Simulation summary

formula & space group & method & result \\
\hline
Ti2Ni2Ir2ZnAl & P-4m2 & DFT-r2SCAN & elastic constant C11 261 GPa; elastic constant C12 168 GPa; elastic constant C13 196 GPa; elastic constant C33 254 GPa; elastic constant C44 118 GPa; elastic constant C66 129 GPa \\
Heusler Pd2ZrSn & - & DFT-r2SCAN & volume 18 Å3/atom \\